orthorhombic CuAuIn [Imma, orthorhombic] was studied in HSE06, where its volume equals 19.5 Å³ per atom.
Within PBEsol, rhombohedral InGaZnO4 [R3m, rhombohedral] (+1.5% strain applied along the [1-100] axis) is found to have a volume of 11.7 Å³ per atom.